Calculated properties

Crystal, Space group, Case, Theory, Remark, Result
orthorhombic LuPt, Pnma, "r2SCAN structure, axes b < c < a", LAK + Boltzmann transport with a constant mean free path, the same calculation in r2SCAN missed its lab check; a component's sign depends on the scattering that is assumed, "ordinary Hall effect (OHE) coefficient in a weak a-axis magnetic field at 295 K (negative for electrons) -0.935 ×10⁻¹⁰ m³/C; ordinary RH (B ∥ b, B → 0, 295 K) -0.088 ×10⁻¹⁰ m³/C; normal Hall coefficient at 295 K in a weak magnetic field parallel to c (negative for n-type conduction) 1.24 ×10⁻¹⁰ m³/C; ordinary Hall coefficient R0 in the weak-field limit at 295 K, averaged over directions (negative for electron-like carriers) 0.072 ×10⁻¹⁰ m³/C"
hexagonal TiReSi, P-62m, r2SCAN structure, PBEsol + Boltzmann transport with a constant mean free path, the same calculation in r2SCAN missed its lab check; so anisotropic that a polycrystal's value can lie far from the mean, "ordinary Hall effect (OHE) coefficient in a weak a-axis magnetic field at 295 K (negative for electrons) 13.8 ×10⁻¹⁰ m³/C; normal Hall coefficient at 295 K in a weak magnetic field parallel to c (negative for n-type conduction) 26.0 ×10⁻¹⁰ m³/C; ordinary Hall coefficient R0 in the weak-field limit at 295 K, averaged over directions (negative for electron-like carriers) 17.9 ×10⁻¹⁰ m³/C"
tetragonal Ta2B, I4/mcm, r2SCAN structure, r2SCAN + Boltzmann transport with a constant relaxation time, this method missed its lab check on Hall coefficients for a constant mean free path; the lattice has imaginary phonons at 295 K in one or more functionals; so anisotropic that a polycrystal's value can lie far from the mean, "ordinary Hall effect (OHE) coefficient in a weak a-axis magnetic field at 295 K (negative for electrons) -1.30 ×10⁻¹⁰ m³/C; normal Hall coefficient at 295 K in a weak magnetic field parallel to c (negative for n-type conduction) 1.10 ×10⁻¹⁰ m³/C; ordinary Hall coefficient R0 in the weak-field limit at 295 K, averaged over directions (negative for electron-like carriers) -0.500 ×10⁻¹⁰ m³/C"
orthorhombic LuRhIn, Pnma, "r2SCAN structure, axes b < a < c", HSE06 + Boltzmann transport with a constant mean free path, the same calculation in r2SCAN missed its lab check; so anisotropic that a polycrystal's value can lie far from the mean, "ordinary Hall effect (OHE) coefficient in a weak a-axis magnetic field at 295 K (negative for electrons) 4.26 ×10⁻¹⁰ m³/C; ordinary RH (B ∥ b, B → 0, 295 K) 3.40 ×10⁻¹⁰ m³/C; normal Hall coefficient at 295 K in a weak magnetic field parallel to c (negative for n-type conduction) 2.38 ×10⁻¹⁰ m³/C; ordinary Hall coefficient R0 in the weak-field limit at 295 K, averaged over directions (negative for electron-like carriers) 3.35 ×10⁻¹⁰ m³/C"
tetragonal CaPd2P2, I4/mmm, r2SCAN structure, LAK + Boltzmann transport with a constant relaxation time, the same calculation in r2SCAN missed its lab check on Hall coefficients for a constant mean free path; the mean Hall coefficient's sign depends on the scattering that is assumed, "ordinary Hall effect (OHE) coefficient in a weak a-axis magnetic field at 295 K (negative for electrons) -0.742 ×10⁻¹⁰ m³/C; normal Hall coefficient at 295 K in a weak magnetic field parallel to c (negative for n-type conduction) 0.662 ×10⁻¹⁰ m³/C; ordinary Hall coefficient R0 in the weak-field limit at 295 K, averaged over directions (negative for electron-like carriers) -0.274 ×10⁻¹⁰ m³/C"
orthorhombic SrIrIn4, Pmma, "r2SCAN structure, axes b < c < a", HSE06 + Boltzmann transport with a constant mean free path, the same calculation in r2SCAN missed its lab check, "ordinary Hall effect (OHE) coefficient in a weak a-axis magnetic field at 295 K (negative for electrons) 8.18 ×10⁻¹⁰ m³/C; ordinary RH (B ∥ b, B → 0, 295 K) 4.67 ×10⁻¹⁰ m³/C; normal Hall coefficient at 295 K in a weak magnetic field parallel to c (negative for n-type conduction) 10.0 ×10⁻¹⁰ m³/C; ordinary Hall coefficient R0 in the weak-field limit at 295 K, averaged over directions (negative for electron-like carriers) 7.63 ×10⁻¹⁰ m³/C"
tetragonal LaAg2Si2, I4/mmm, r2SCAN structure, r2SCAN+SOC + Boltzmann transport with a constant mean free path, the same calculation in r2SCAN missed its lab check, "ordinary Hall effect (OHE) coefficient in a weak a-axis magnetic field at 295 K (negative for electrons) 4.98 ×10⁻¹⁰ m³/C; normal Hall coefficient at 295 K in a weak magnetic field parallel to c (negative for n-type conduction) 1.95 ×10⁻¹⁰ m³/C; ordinary Hall coefficient R0 in the weak-field limit at 295 K, averaged over directions (negative for electron-like carriers) 3.97 ×10⁻¹⁰ m³/C"
cubic NaPd3O4, Pm-3n, r2SCAN structure, r2SCAN+SOC + Boltzmann transport with a constant mean free path, the same calculation in r2SCAN missed its lab check, low-field Hall coefficient R0 at T = 295 K 0.692 ×10⁻¹⁰ m³/C
Hf2NiP, P21/m, "r2SCAN structure, axes b < a < c", PBEsol + Boltzmann transport with a constant relaxation time, the same calculation in r2SCAN missed its lab check on Hall coefficients for a constant mean free path; a component's sign depends on the scattering that is assumed; so anisotropic that a polycrystal's value can lie far from the mean, "ordinary Hall coefficient R0 in the weak-field limit at 295 K, averaged over directions (negative for electron-like carriers) 1.77 ×10⁻¹⁰ m³/C"
body-centered cubic Ba, -, -, RPBE + Boltzmann transport with electron-phonon scattering, the same calculation in r2SCAN missed its lab check on Hall coefficients for a constant mean free path; the structure isn't fully relaxed, low-field Hall coefficient R0 at T = 295 K 17.9 ×10⁻¹⁰ m³/C; phonon-limited μH(295 K) 63 cm² V⁻¹ s⁻¹
hexagonal Zr6CuBi2, P-62m, r2SCAN structure, r2SCAN+SOC + Boltzmann transport with a constant mean free path, the same calculation in r2SCAN missed its lab check; so anisotropic that a polycrystal's value can lie far from the mean, "ordinary Hall effect (OHE) coefficient in a weak a-axis magnetic field at 295 K (negative for electrons) 0.716 ×10⁻¹⁰ m³/C; normal Hall coefficient at 295 K in a weak magnetic field parallel to c (negative for n-type conduction) 31.1 ×10⁻¹⁰ m³/C; ordinary Hall coefficient R0 in the weak-field limit at 295 K, averaged over directions (negative for electron-like carriers) 10.8 ×10⁻¹⁰ m³/C"
monoclinic IrTe2, C2, "r2SCAN structure, axes b < a < c", PBEsol + Boltzmann transport with a constant mean free path, "the same calculation in r2SCAN missed its lab check; without dispersion, so weakly bound layers or chains may lie too far apart; the mean Hall coefficient's sign depends on the scattering that is assumed; so anisotropic that a polycrystal's value can lie far from the mean", "ordinary Hall coefficient R0 in the weak-field limit at 295 K, averaged over directions (negative for electron-like carriers) 4.99 ×10⁻¹⁰ m³/C"
hexagonal Lu5Pb3, P63/mcm, r2SCAN structure, LAK + Boltzmann transport with a constant mean free path, the same calculation in r2SCAN missed its lab check, "ordinary Hall effect (OHE) coefficient in a weak a-axis magnetic field at 295 K (negative for electrons) -8.91 ×10⁻¹⁰ m³/C; normal Hall coefficient at 295 K in a weak magnetic field parallel to c (negative for n-type conduction) -1.50 ×10⁻¹⁰ m³/C; ordinary Hall coefficient R0 in the weak-field limit at 295 K, averaged over directions (negative for electron-like carriers) -6.44 ×10⁻¹⁰ m³/C"
orthorhombic Cu2GeSe3, -, "r2SCAN structure, axes a < c < b", PBEsol + Boltzmann transport with a constant mean free path, "the same calculation in r2SCAN missed its lab check; it has a gap, or nearly one, in some functional, so may be no metal; a component's sign depends on the scattering that is assumed; so anisotropic that a polycrystal's value can lie far from the mean", "ordinary Hall effect (OHE) coefficient in a weak a-axis magnetic field at 295 K (negative for electrons) -43.3 ×10⁻¹⁰ m³/C; ordinary RH (B ∥ b, B → 0, 295 K) 26.4 ×10⁻¹⁰ m³/C; normal Hall coefficient at 295 K in a weak magnetic field parallel to c (negative for n-type conduction) -44.4 ×10⁻¹⁰ m³/C; ordinary Hall coefficient R0 in the weak-field limit at 295 K, averaged over directions (negative for electron-like carriers) -20.4 ×10⁻¹⁰ m³/C"
orthorhombic NbRhSi, Pnma, "r2SCAN structure, axes b < a < c", PBEsol + Boltzmann transport with a constant relaxation time, the same calculation in r2SCAN missed its lab check on Hall coefficients for a constant mean free path; the mean Hall coefficient's sign depends on the scattering that is assumed, "ordinary Hall effect (OHE) coefficient in a weak a-axis magnetic field at 295 K (negative for electrons) -1.88 ×10⁻¹⁰ m³/C; ordinary RH (B ∥ b, B → 0, 295 K) 2.39 ×10⁻¹⁰ m³/C; normal Hall coefficient at 295 K in a weak magnetic field parallel to c (negative for n-type conduction) -17.7 ×10⁻¹⁰ m³/C; ordinary Hall coefficient R0 in the weak-field limit at 295 K, averaged over directions (negative for electron-like carriers) -5.73 ×10⁻¹⁰ m³/C"
ScRe2O6, P21/c, "r2SCAN structure, axes b < c < a", PBEsol + Boltzmann transport with a constant mean free path, the same calculation in r2SCAN missed its lab check; so anisotropic that a polycrystal's value can lie far from the mean, "ordinary Hall coefficient R0 in the weak-field limit at 295 K, averaged over directions (negative for electron-like carriers) -4.16 ×10⁻¹⁰ m³/C"
cubic ZrTi2H4, Fd-3m, r2SCAN structure, r2SCAN+SOC + Boltzmann transport with a constant mean free path, "the same calculation in r2SCAN missed its lab check; its Fermi surface is small, so slight doping could change this greatly", low-field Hall coefficient R0 at T = 295 K 96.2 ×10⁻¹⁰ m³/C
orthorhombic LaPdIn2, Cmcm, "r2SCAN structure, axes a < c < b", HSE06 + Boltzmann transport with a constant relaxation time, the same calculation in r2SCAN missed its lab check on Hall coefficients for a constant mean free path; a component's sign depends on the scattering that is assumed, "ordinary Hall effect (OHE) coefficient in a weak a-axis magnetic field at 295 K (negative for electrons) 0.791 ×10⁻¹⁰ m³/C; ordinary RH (B ∥ b, B → 0, 295 K) -2.36 ×10⁻¹⁰ m³/C; normal Hall coefficient at 295 K in a weak magnetic field parallel to c (negative for n-type conduction) 3.91 ×10⁻¹⁰ m³/C; ordinary Hall coefficient R0 in the weak-field limit at 295 K, averaged over directions (negative for electron-like carriers) 0.782 ×10⁻¹⁰ m³/C"
LaCu4P3, P4/nmm, r2SCAN structure, PBEsol + Boltzmann transport with a constant relaxation time, the same calculation in r2SCAN missed its lab check on Hall coefficients for a constant mean free path; a component's sign depends on the scattering that is assumed, "ordinary Hall effect (OHE) coefficient in a weak a-axis magnetic field at 295 K (negative for electrons) 8.64 ×10⁻¹⁰ m³/C; normal Hall coefficient at 295 K in a weak magnetic field parallel to c (negative for n-type conduction) -2.25 ×10⁻¹⁰ m³/C; ordinary Hall coefficient R0 in the weak-field limit at 295 K, averaged over directions (negative for electron-like carriers) 5.01 ×10⁻¹⁰ m³/C"
hcp Cd, P63/mmc, r2SCAN structure, LAK + Boltzmann transport with a constant relaxation time, the same calculation in r2SCAN missed its lab check on Hall coefficients for a constant mean free path; the mean Hall coefficient's sign depends on the scattering that is assumed, "ordinary Hall effect (OHE) coefficient in a weak a-axis magnetic field at 295 K (negative for electrons) -0.975 ×10⁻¹⁰ m³/C; normal Hall coefficient at 295 K in a weak magnetic field parallel to c (negative for n-type conduction) 1.78 ×10⁻¹⁰ m³/C; ordinary Hall coefficient R0 in the weak-field limit at 295 K, averaged over directions (negative for electron-like carriers) -0.056 ×10⁻¹⁰ m³/C"
LaAlGe, I41md, r2SCAN structure, r2SCAN + Boltzmann transport with a constant mean free path, "this method missed its lab check; the bands' parts of the mean Hall coefficient nearly cancel, so unequal scattering could change even its sign", "ordinary Hall effect (OHE) coefficient in a weak a-axis magnetic field at 295 K (negative for electrons) -18.5 ×10⁻¹⁰ m³/C; normal Hall coefficient at 295 K in a weak magnetic field parallel to c (negative for n-type conduction) 38.7 ×10⁻¹⁰ m³/C; ordinary Hall coefficient R0 in the weak-field limit at 295 K, averaged over directions (negative for electron-like carriers) 0.536 ×10⁻¹⁰ m³/C"
orthorhombic Ca2AgSi3, Fmmm, "r2SCAN structure, axes a < b < c", LAK + Boltzmann transport with a constant mean free path, the same calculation in r2SCAN missed its lab check; the mean Hall coefficient's sign depends on the scattering that is assumed; so anisotropic that a polycrystal's value can lie far from the mean, "ordinary Hall effect (OHE) coefficient in a weak a-axis magnetic field at 295 K (negative for electrons) -3.60 ×10⁻¹⁰ m³/C; ordinary RH (B ∥ b, B → 0, 295 K) -18.2 ×10⁻¹⁰ m³/C; normal Hall coefficient at 295 K in a weak magnetic field parallel to c (negative for n-type conduction) 17.3 ×10⁻¹⁰ m³/C; ordinary Hall coefficient R0 in the weak-field limit at 295 K, averaged over directions (negative for electron-like carriers) -1.48 ×10⁻¹⁰ m³/C"
tetragonal HfCuSiAs, P4/nmm, r2SCAN structure, r2SCAN + Boltzmann transport with a constant relaxation time, this method missed its lab check on Hall coefficients for a constant mean free path; a component's sign depends on the scattering that is assumed; so anisotropic that a polycrystal's value can lie far from the mean, "ordinary Hall effect (OHE) coefficient in a weak a-axis magnetic field at 295 K (negative for electrons) -3.90 ×10⁻¹⁰ m³/C; normal Hall coefficient at 295 K in a weak magnetic field parallel to c (negative for n-type conduction) 4.17 ×10⁻¹⁰ m³/C; ordinary Hall coefficient R0 in the weak-field limit at 295 K, averaged over directions (negative for electron-like carriers) -1.21 ×10⁻¹⁰ m³/C"
tetragonal LaCu2Ge2, I4/mmm, r2SCAN structure, LAK + Boltzmann transport with a constant relaxation time, the same calculation in r2SCAN missed its lab check on Hall coefficients for a constant mean free path, "ordinary Hall effect (OHE) coefficient in a weak a-axis magnetic field at 295 K (negative for electrons) 3.15 ×10⁻¹⁰ m³/C; normal Hall coefficient at 295 K in a weak magnetic field parallel to c (negative for n-type conduction) 0.522 ×10⁻¹⁰ m³/C; ordinary Hall coefficient R0 in the weak-field limit at 295 K, averaged over directions (negative for electron-like carriers) 2.27 ×10⁻¹⁰ m³/C"